Computed values

rev-vdW-DF2//r²SCAN+rVV10 predicts that ZrCl4 adsorbed on bare β-Si3N4(0001) (coverage 0.67 per nm², intact) (remark: not checked against measurements; the surface is metastable, as it has a lower form) has an adsorption energy, defined as E(adsorbate/surface) − E(surface) − E(free adsorbate) of -5.32 eV.